Simulation summary

trigonal Ti2SiGe3 [P3m1, no. 156], on the lattice of Sn2SiGe3 / PET-MAD-S 1.6 (machine-learned potential) / lowest zone-center optical phonon frequency (negative if imaginary) 26.68 1/cm
tetragonal Ga6AuLa [P4/mmm, no. 123], +1% biaxial strain in the (100) plane / DFT-HSE06 / calculated energy band gap 0.00 eV
rhombohedral CrCl3 [R-3c, no. 167], on the lattice of MoCl3 / DFT-HSE06 (remark: without LO-TO splitting) / maximum zone-center phonon frequency (no LO-TO splitting) 315 1/cm
hexagonal In2ZnAu [P63/mmc, no. 194] / DFT (LDA) / calculated energy band gap 0.00 eV
monoclinic InHg2CuTe4 [Cm, no. 8], +2.4% biaxial strain in the (010) plane / MACE-MPA-0 (machine-learned potential) / lowest zone-center optical phonon frequency (negative if imaginary) 20.80 1/cm
orthorhombic PtCu [Pmma, no. 51] / MACE-MPA-0 (machine-learned potential) / formation energy from the elements -0.11 eV atom⁻¹
Al2PNbO8 [Cmmm] / DFT-r2SCAN (remark: without LO-TO splitting) / maximum zone-center phonon frequency (no LO-TO splitting) 918 1/cm
rhombohedral BiAlCd2O6 [R3, no. 146] / r2SCAN+D4 (remark: doubtful: it includes the strain energy of another functional's geometry) / formation energy from the elements -1.68 eV atom⁻¹
Ti6Ge2Si [P-62m] / WC (remark: doubtful: it includes the strain energy of another functional's geometry) / formation energy from the elements -0.70 eV atom⁻¹
wurtsalt ZrZnN2 [P3m1, no. 156], +1.5% biaxial strain in the (0001) plane / DFT-HSE06 / calculated minimum direct energy gap 3.787 eV
trigonal BaSi2, +0.75% biaxial strain in the (10-10) plane / DFT-HSE06 / lowest zone-center optical phonon frequency (negative if imaginary) 136.6 1/cm
LaInO3 [R-3c] / DFT-r2SCAN / one-third of the trace of the high-frequency dielectric tensor 4.495 / zero-frequency electronic refractive index (directional average) 2.120 / birefringence (n_e − n_o) -0.117
Ga2S5 [C2/m] / HSE06+D3(BJ) / m_e* 0.32 mₑ
tetragonal Al2CuNi [P4/mmm, no. 123] / DFT-PBEsol / density of states N(E) averaged over approximately E_F ± 0.2 eV 0.241 states/eV per atom / average v_F 9.027 10⁵ m/s / Hill-averaged shear modulus G_H 67.34 GPa / Hill Young's modulus E_H 176.3 GPa / stiffness matrix element C11 280.6 GPa / stiffness matrix element C12 46.55 GPa
orthorhombic Zn3Au2CuPd6 [Cmmm, no. 65] / vdW-DF3-opt1 / mean atomic volume 14.5 Å³/atom
Si4C3Ge [P-43m], +3% biaxial strain in the (001) plane, other dimensions held / MACE-MPA-0 (machine-learned potential) / E_strained − E_unstrained 24.51 meV/atom / mean biaxial stress (tension positive) 9.513 GPa